Simulation summary

Within r2SCAN+rVV10+SOC, rhombohedral intermetallic Ir₂CuAl₄ (R-3m) is found to have a ΔHf of -0.7 eV per atom.

Within r2SCAN-L, tetragonal intermetallic VAuGa₂ (P4/mmm) is found to have a ΔHf of -0.1 eV per atom.

Within r2SCAN+D3(BJ), cubic barium gold phosphide Ba₂AuP (Fm-3m) is found to have a ΔHf of -1.1 eV per atom.

Within SOGGA, monoclinic magnesium vanadium telluride MgV₂Te₄ (C2/m) is found to have a ΔHf of -0.4 eV per atom.

Within DFT-LDA, Ru5RhAl6 (P4/mmm) (remark: doubtful: it includes the strain energy of another functional's geometry) is found to have a ΔHf of -0.7 eV per atom.

Ge2SnS2Se4 (P3m1) was studied in r2SCAN+D3(BJ)-ATM, where its ΔHf equals -0.3 eV per atom.

monoclinic intermetallic In₂SnBi₂ (C2/m) was studied in PET-MAD-S 1.6 (machine-learned potential) (remark: doubtful: it relaxed to a cell whose proportions differ from the given one's by over 8%), where its ΔHf equals 0.1 eV per atom.

ScZn3InO6 (R3m) was studied in SevenNet-l3i5+D3(BJ) (machine-learned potential), where its ΔHf equals -1.9 eV per atom.

Within RPA@r2SCAN, orthorhombic B₅N₄P (Imm2) is found to have a ΔHf of -0.8 eV per atom.

Within mBEEF, Cs3TeO4H (P-43m) is found to have a ΔHf of -1.4 eV per atom.

Within BEEF-vdW, Ca2AuGa3 (Cm) (remark: doubtful: it includes the strain energy of another functional's geometry) is found to have a ΔHf of -0.6 eV per atom.

Within DFT-LDA, trigonal indium aluminum antimonide In₂AlSb₃ (P3m1) is found to have a ΔHf of -0.1 eV per atom.